- monoclinic RuOF in P21/c: HSE06 computed band gap 0.0 eV
- Na2BaVSe4 in I-42m: HSE06 computed band gap 1.2 eV